First-principles data

half-OH, half-H terminated Si(100)-(2×1) surface (one of each per dimer, every OH on the same side of the row), etch step (*Si)2(*SiH)Si(OH) + HF(g) + HF(g) → (*Si)(*SiH)SiF(OH) + *SiH + HF(g) (HF breaking the Si-Si back bond, with a second HF as the proton's relay), 1.18 nm² supercell by ωB97M-V//r²SCAN+rVV10 (remark: r2SCAN+rVV10 missed its lab check on barriers) => barrier height measured from the adsorbed state 1.79 eV, energy of the TS referenced to the separated reactants 0.47 eV, barrier for the reverse step, starting from the adsorbed products 1.76 eV
amorphous In-Ga-Zn oxide (In:Ga:Zn = 4:2:3), O atom (bonded to 2 In and 1 Ga; 3.51 Å from the defect) at an O vacancy (charge 0; the missing O was bonded to 2 In and 1 Ga; nearest metals Ga at 1.6 Å, In at 1.8 Å, In at 1.9 Å, In at 3.1 Å and Ga at 3.3 Å) by r2SCAN (remark: not checked against measurements; a learned potential made the glass; with the core hole its sign may differ) => initial-state ΔBE(O 1s) vs. the O mean in the defect-free film 0.04 eV, initial-state O 1s core-level shift (CLS) from the same atom's binding energy in the pristine structure -0.08 eV
3C-SiC, point defect Pb_C, charge-neutral by HSE06 (partly with r²SCAN force constants) + T-matrix and Boltzmann transport (remark: the same calculation in r2SCAN missed its lab check; rough, as it's largely extrapolated to long waves) => phonon thermal conductivity at 300 K and a defect density of 1 × 10²¹ cm⁻³ 38.0 W/(m·K)
slab of GaN with Si₃N₄-covered polar faces, N atom (bonded to 3 Si at 1.72 to 1.80 Å; 3.0 Å from the defect's centre; 4.2 Å into the amorphous Si3N4 from the interface at the Ga face (0001) of GaN) at an N vacancy (charge -1; 5.1 Å into the amorphous Si3N4 from the interface at the Ga face (0001) of GaN) in a stack by PBEsol ΔSCF on HSE06 geometries (remark: atoms' shifts narrowly missed their lab check; one small model of the interface; includes a wider rearrangement of the stack) => XPS binding-energy shift of N 1s from the same atom's defect-free value -0.87 eV, initial-state N 1s binding energy shift relative to the same atom in the defect-free structure -0.52 eV, final-state (screening) contribution to the N 1s binding energy shift relative to the same atom in the defect-free structure -0.35 eV
H₂* + F* → HF* + H* over Mo(110) at an F precoverage of 10.7 per nm², supercell area of 1.12 nm² by harmonic transition-state theory on optB88-vdW//rev-vdW-DF2 (remark: the same calculation in rev-vdW-DF2 missed its lab check on clean surfaces' barriers; an adsorbed state may be short-lived; the layer has a lower arrangement that the search missed) => log10 of the reverse rate constant in s⁻¹ at 300 °C, per site at unit coverages 7.9
amorphous SiO₂ after drying, with 1.4 free OH/nm² and exposed, strained Si centers, surface O atom (bonded to Si, and to C of the adsorbate; 0.2 Å below the adsorbate-free surface's top heavy atom) beside reacted MeCHO (inserted into a surface Si-O bond), coverage 0.69 × 10¹⁴ cm⁻² by r²SCAN ΔSCF on r²SCAN+rVV10 geometries (remark: its lab check passed, but had no case like this; one small patch, and a learned potential made the glass; the surface is metastable, as it has a lower form; other products may be lower) => O 1s binding energy (referenced to the vacuum level of the adsorbate-free surface, calibrated to one measured line) 538.13 eV, O 1s binding energy shift relative to the substrate peak -0.04 eV, ΔBE_initial(O 1s) vs. substrate peak -0.11 eV, relaxation contribution to the O 1s chemical shift with respect to the substrate peak 0.07 eV
TiN(100) (clean surface), reaction [C4H9S]* + HfCl4 → Cl* + [C4H9S]HfCl3 at a full inhibitor layer of butanethiol (bound by BuSH → C4H9S* + ½ H2; 5.6 per nm²), less one molecule per cell,, surface cell area 1.78 nm² by rev-vdW-DF2//r²SCAN+rVV10 (remark: not checked against measurements; from a constrained structure, not a true saddle; the constraint may raise the top; the products lie above the transition state; the reference layer relaxed to a lower form) => transition-state energy referenced to the reactants at infinite separation 0.79 eV
WC (space group P6̄m2, #187), mode I cleavage on (0001), WC structure, interlayer spacing of 1.42 Å at the cleavage plane before separation, one face C-terminated and the other W-terminated by PBEsol on rescaled r²SCAN geometries (remark: not checked against measurements) => relaxed W_sep (1×1 cell, total for the two surfaces) 10.35 J m⁻², ideal work of separation W_sep to create two unrelaxed surfaces 12.53 J m⁻², maximum traction under rigid separation (estimated at the r2SCAN peak-traction opening) 98.7 GPa
In-Ga-Zn oxide (amorphous, 1:4:1 metal atomic ratio), O atom (bonded to 2 In and 1 Ga; 1.58 Å from the defect) at interstitial H (charge -1; as a hydroxyl; nearest metals Ga at 2.4 Å, Zn at 2.6 Å, In at 2.8 Å, In at 2.9 Å and Ga at 3.2 Å) by r2SCAN (remark: such values missed their lab check; a learned potential made the glass; metals trap two of the electrons, and in HSE06 such forms are almost never as stable as charge +1) => ¹⁷O QCC (C_Q) 2.45 MHz, electric field gradient asymmetry parameter 0.41
clean (1̄11) surface of monoclinic HfO₂, ordered monolayer of the amine C8H19N (R-NH2 → RNH2*, R = octyl), 2.29 × 10¹⁴ molecules/cm², 1 per cell by BEEF-vdW on rev-vdW-DF2 geometries (remark: this kind of calculation missed its lab check; such changes were mostly too negative) => vacuum level shift ΔE_vac on coating, excluding band bending -1.50 eV
CF₃ on O-precovered Ir(111) (quarter monolayer, fcc hollows, 2×2 periodicity), coverage 0.98 × 10¹⁴ cm⁻², molecular state by r²SCAN+rVV10 (remark: a bond of the surface opens) => net Bader charge of the adsorbate 0.54 e, work function change upon adsorption 0.29 eV, absolute value of the Hirshfeld magnetic moment on the adsorbate 0.00 μ_B
reaction N2* → 2 N* on Co/Si-terminated CoSi(100) precovered with 15.4 Si per nm², supercell area of 1.17 nm² by r²SCAN+rVV10//rev-vdW-DF2 (remark: the same calculation in rev-vdW-DF2 missed its lab check on clean surfaces' barriers; the surface itself rearranges; the slab's lower magnetic state isn't used) => barrier height from the adsorbed reactant to the transition state 0.75 eV, ETS − E(separately adsorbed products) 3.86 eV, transition-state energy relative to the gas-phase reactant 0.61 eV